First-principles data

Compound, Space group, System, Theory, Strain energy per atom [meV atom⁻¹], Shear component of the stress tensor [GPa]
WMo3S5Se3, Pm, +4.5% shear strain between [010] and [001], PET-OMat-S+D3(BJ) (machine-learned potential), 1.704, 0.605